Simulation summary

amorphous form of InGaZnO4, In atom (neighbours O at 2.08, 2.19, 2.21, 2.22, 2.30 and 2.33 Å; nearest metal Ga at 2.96 Å; 6.39 Å from the defect) at an O vacancy holding one H (charge 0; as H on metal; the missing O was bonded to 1 In and 3 Zn; nearest metals Zn at 1.7 Å, Zn at 1.9 Å, Zn at 2.6 Å, In at 2.7 Å and Ga at 3.2 Å); r2SCAN meta-GGA (remark: a learned potential made the glass; this form is never the stable one in HSE06); local s spin magnetization inside the PAW sphere: 0.001 electrons; spin-up minus spin-down p occupancy of the atom's PAW sphere: 0.000 electrons; d component of the site-projected spin magnetisation (PAW sphere): 0.000 electrons